DFT results

formula; space group; method; energy of formation [eV/atom]; lab value
hexagonal MoC; P63/mmc; BEEF-vdW; -0.01; MoC (phase not stated): formation enthalpy = -28.5 kJ/mol (298.15 K)